First-principles data

- LiAgF4 in P21/c, (001) face: HSE06, as a correction to r2SCAN+rVV10 HSE06 ionisation potential (IP) 9.86 eV, depth of the HSE06 conduction band edge below the vacuum level at the most stable surface 6.69 eV
- Tl2WO6 in P2/c, element: Li: the filling of voids (r2SCAN) number of Li atoms inserted per formula unit 1
- W5Mo4Re3Si24 in C2/m: r²SCAN mean atomic volume 13 Å3/atom
- Gd3SiON3H2 in Cmc21: HSE06 theoretical Eg (direct) 2.57 eV, theoretical electronic band gap Eg with SOC included 2.46 eV
- SmIrIn in P-62m, (11-21) face: r²SCAN (remark: on the IrIn side of (11−21), nearest to Ir) r2SCAN dissociative adsorption energy of CH4 (adjacent fragments) 0.16 eV
- SiNF in R3m, (11-20) face: r2SCAN+rVV10 ionisation energy 8.1 eV
- MgZrN2 in R-3m: r²SCAN bulk modulus B0 190 GPa
- MgRe2N4 in Cmc21: HSE06 theoretical electronic band gap 1.0 eV